{"compound": "B4N3P", "space_group": "Cm", "system": "(010) surface, 4.1 Å slab", "method": "DFT (r2SCAN)", "surface energy per unit area [J/m^2]": 1.5}